When H_i^{×} in ordered PbS0.625Se0.375 (P-1) (32-atom cell, from the pure elements) is calculated with SOGGA11 (remark: doubtful: it includes the strain energy of another functional's geometry), the formation energy is 1.32 eV. When Sn substituting for Ni in NiTa2O6 (P42/mnm) (1 in 4) is calculated with DFT-PBEsol, the substitution energy is -0.58 eV. We ran DFT (r2SCAN) on MgIr4 (I4/m) and found that its density of states within about 0.2 eV of the Fermi energy is 0.615 states/eV per atom. When Va_Mg^{×} in As3Mg4 (I-43d) (56-atom cell) is calculated with DFT-PBEsol, the density of states within about 0.4 eV of the Fermi energy is 0.527 states/eV per atom.